Calculated properties

Formula & Space group & System & Functional & Remark & Result \\
\hline
high-temperature cubic SnNi$_3$ & - & at 8 GPa & DFT (PBEsol) & - & density of states within about 0.2 eV of the Fermi level 0.652 states/eV per atom; mean Fermi velocity 4.933 10⁵ m/s \\
NiCo$_2$Fe$_5$ & #160 & +2.4% biaxial strain in the (0001) plane & HSE06 hybrid DFT & - & net magnetic moment 2.48 μB/atom \\
Pt$_2$NbSSe$_5$ & #156 & at 3 GPa & r²SCAN+rVV10 & - & density of states within about 0.2 eV of the Fermi level 0.310 states/eV per atom \\
CuSiO$_3$ (copper metasilicate) & #51 & -2.4% biaxial strain in the (001) plane & rev-vdW-DF2 & not the ground state & largest spin moment on one atom 0.630 μB; energy relative to the unstrained cell 7.588 meV/atom; mean in-plane stress, positive in tension -4.239 GPa \\
CuScSr$_2$O$_6$ & #225 & - & DFT (PBEsol) & - & density of states within about 0.2 eV of the Fermi level 0.564 states/eV per atom \\
InAgMgTe$_3$ & #8 & - & GW (G₀W₀@r²SCAN) & - & calculated band gap 1.36 eV \\
C$_8$O$_4$Se$_2$ & #58 & at 2 GPa & revM11 & - & calculated smallest direct gap 6.954 eV \\
Co$_4$NiTa & #216 & - & optB88-vdW & - & formation energy -0.11 eV/atom \\